{"compound": "Zr3Si", "space_group": "P42/n", "system": "dilute Rh solute", "method": "DFT (r2SCAN)", "heat of solution of Rh on Si's site [eV]": -1.30, "heat of solution of Rh on Si's site at saturation [eV]": 0.47, "change of volume by one atom of Rh on Si's site [Å³]": 0.9, "binding energy of Rh on Si's site with a vacancy [eV]": 0.18}